Calculated properties

Q: What does GGA-PBEsol give for Pt10SrBa (P6/mmm)?
A: The density of states within about 0.4 eV of the Fermi level is 0.750 states/eV per atom.

Task: estimate the r²SCAN result for Bi3Sb3Se4S2 (P3m1).
Answer: density of states within about 0.4 eV of the Fermi level 0.129 states/eV per atom